Computed values

Cu2GaAlSe2S2 (C2) by DFT (r2SCAN) → u_rms(S) along a at 298 K 0.090 angstrom, r.m.s. amplitude of vibration of sulfur parallel to the b axis at 298 K 0.092 angstrom, rms vibrational amplitude of sulfur in the c direction at 298 K 0.089 angstrom
Fe(N2H5)2(SO4)2 (P-1) by r2SCAN+U+rVV10 → rms vibrational amplitude of iron in the c direction at 298 K 0.100 angstrom, rms vibrational amplitude of nitrogen in the c direction at 298 K 0.109 angstrom
Na2ZnSn2S6 (Fdd2) by r2SCAN+rVV10 → u_rms(Sn) along a at 298 K 0.108 angstrom, r.m.s. amplitude of vibration of tin parallel to the b axis at 298 K 0.121 angstrom, rms vibrational amplitude of tin in the c direction at 298 K 0.135 angstrom, u_rms(S) along a at 298 K 0.133 angstrom, r.m.s. amplitude of vibration of sulfur parallel to the b axis at 298 K 0.138 angstrom, rms vibrational amplitude of sulfur in the c direction at 298 K 0.141 angstrom
BaAg2SiTe2Se2 (C2) by r2SCAN+rVV10 → u_rms(Si) along a at 298 K 0.113 angstrom, r.m.s. amplitude of vibration of silicon parallel to the b axis at 298 K 0.103 angstrom, rms vibrational amplitude of silicon in the c direction at 298 K 0.111 angstrom, u_rms(Te) along a at 298 K 0.134 angstrom, r.m.s. amplitude of vibration of tellurium parallel to the b axis at 298 K 0.120 angstrom, rms vibrational amplitude of tellurium in the c direction at 298 K 0.125 angstrom